Calculated properties

r2SCAN meta-GGA gives a N–Na defect pair (N_O–Na_i) in quartz (silica) (#154) (charge 0) (remark: such values missed their lab check) an initial-state O 1s BE shift vs. pristine bulk (one atom, 2.2 Å from defect center) of -0.16 eV, an initial-state O 1s BE shift vs. pristine bulk (one atom, 2.8 Å from defect center) of 0.53 eV, an initial-state chemical shift of the oxygen 1s binding energy, referenced to the perfect host, for the atom with the 3rd highest value among 3 distinct kinds located 2.9 Å from the centre of the defect of -0.61 eV, an initial-state ΔEB(O 1s) w.r.t. perfect crystal (one atom at r = 2.9 Å from defect center, 2nd highest value of 3 site types at this r) of -0.54 eV, an O 1s binding energy shift from the defect-free crystal in the initial-state approximation, for one atom 2.9 Å from the defect centre (highest value of 3 site types at this distance) of 0.55 eV and an initial-state O 1s BE shift vs. pristine bulk (one atom, 3.1 Å from defect center) of -0.44 eV.
r2SCAN meta-GGA predicts that a Hf interstitial (Hf_i) in monoclinic hafnium oxide (charge 0) (remark: such values missed their lab check) has an initial-state chemical shift of the oxygen 1s binding energy, referenced to the perfect host, for the atom with the 3rd highest value among 3 distinct kinds located 2.1 Å from the centre of the defect of 0.36 eV, an initial-state ΔEB(O 1s) w.r.t. perfect crystal (one atom at r = 2.1 Å from defect center, 2nd highest value of 3 site types at this r) of 0.46 eV, an O 1s binding energy shift from the defect-free crystal in the initial-state approximation, for one atom 2.1 Å from the defect centre (highest value of 3 site types at this distance) of 0.56 eV, an initial-state O 1s BE shift vs. pristine bulk (one atom, 2.2 Å from defect center) of 0.47 eV, an initial-state O 1s BE shift vs. pristine bulk (one atom, 2.3 Å from defect center) of 0.46 eV and an initial-state O 1s BE shift vs. pristine bulk (one atom, 2.7 Å from defect center) of 0.21 eV.
r2SCAN meta-GGA predicts that a F–vacancy defect pair (F_O–V_O) in baddeleyite (zirconia) (charge -1, on the O site with 4 Zr at 2.15 to 2.27 Å and the O site with 3 Zr at 2.05 to 2.16 Å) (remark: such values missed their lab check) has an initial-state O 1s core-level binding energy shift relative to the pristine crystal, averaged over 2 atoms at 3.9 Å from the defect center (lower value of 2 inequivalent site types at that distance) of -0.10 eV, an initial-state O 1s core-level binding energy shift relative to the pristine crystal for an atom 3.9 Å from the defect center (higher value of 2 inequivalent site types at that distance) of -0.04 eV and an initial-state O 1s BE shift vs. pristine bulk (one atom, 4.3 Å from defect center) of -0.34 eV.
r2SCAN meta-GGA predicts that Pt on Hf's site in HfZrO4 (Pc) (polar orthorhombic phase, Hf and Zr in alternate (001) planes, charge -2) (remark: such values missed their lab check) has an initial-state chemical shift of the oxygen 1s binding energy, referenced to the perfect host, for the atom with the 3rd highest value among 3 distinct kinds located 2.0 Å from the centre of the defect of 0.04 eV, an initial-state ΔEB(O 1s) w.r.t. perfect crystal (one atom at r = 2.0 Å from defect center, 2nd highest value of 3 site types at this r) of 0.20 eV, an O 1s binding energy shift from the defect-free crystal in the initial-state approximation, for one atom 2.0 Å from the defect centre (highest value of 3 site types at this distance) of 0.46 eV, an initial-state O 1s BE shift vs. pristine bulk (one atom, 2.1 Å from defect center) of 0.28 eV, an initial-state O 1s ΔBE referenced to the defect-free host (1 atom, distance to defect center 2.9 Å, algebraic minimum over 2 nonequivalent sites at that distance) of -0.90 eV and an initial-state O 1s core-level binding energy shift relative to the pristine crystal for an atom 2.9 Å from the defect center (higher value of 2 inequivalent site types at that distance) of -0.37 eV.
r2SCAN meta-GGA predicts that Zn on Ga's site next to a vacancy of O in InGaZnO4 (P2/m) (Ga and Zn ordered in rows, charge +1, on the O site with 2 Ga at 1.88 to 2.15 Å and 2 Zn at 1.97 Å) (remark: such values missed their lab check) has an initial-state O 1s BE shift vs. pristine bulk (one atom, 2.0 Å from defect center) of 0.67 eV, an initial-state O 1s BE shift vs. pristine bulk (one atom, 2.2 Å from defect center) of 0.29 eV, an initial-state O 1s core-level binding-energy shift relative to the perfect crystal, averaged over 2 atoms 2.5 Å from the defect center of -0.02 eV, an initial-state O 1s BE shift vs. pristine bulk (one atom, 3.1 Å from defect center) of 1.07 eV, an initial-state O 1s BE shift vs. pristine bulk (one atom, 3.2 Å from defect center) of 1.07 eV and an initial-state O 1s core-level binding-energy shift relative to the perfect crystal, averaged over 2 atoms 3.4 Å from the defect center of 0.59 eV.
r2SCAN meta-GGA gives Be on Al's site in alpha-Al2O3 (R-3c) (charge -1) (remark: such values missed their lab check) an initial-state O 1s core-level binding-energy shift relative to the perfect crystal, averaged over 3 atoms 1.6 Å from the defect center of -0.36 eV, an initial-state O 1s core-level binding-energy shift relative to the perfect crystal, averaged over 3 atoms 2.5 Å from the defect center of -1.35 eV, an initial-state O 1s core-level binding-energy shift relative to the perfect crystal, averaged over 3 atoms 3.0 Å from the defect center of -0.28 eV and an initial-state O 1s BE shift vs. pristine bulk (one atom, 4.4 Å from defect center) of -0.62 eV.
r2SCAN meta-GGA gives an interstitial Li atom (Li_i) in β-gallium oxide (#12) (charge +1) (remark: such values missed their lab check) an initial-state O 1s core-level binding-energy shift relative to the perfect crystal, averaged over 3 atoms 1.8 Å from the defect center of 0.56 eV, an initial-state O 1s BE shift vs. pristine bulk (one atom, 2.2 Å from defect center) of 0.39 eV, an initial-state O 1s core-level binding-energy shift relative to the perfect crystal, averaged over 3 atoms 3.0 Å from the defect center of 0.37 eV, an initial-state O 1s core-level binding-energy shift relative to the perfect crystal, averaged over 2 atoms 3.4 Å from the defect center of 0.30 eV and an initial-state O 1s core-level binding-energy shift relative to the perfect crystal, averaged over 2 atoms 3.7 Å from the defect center of 0.56 eV.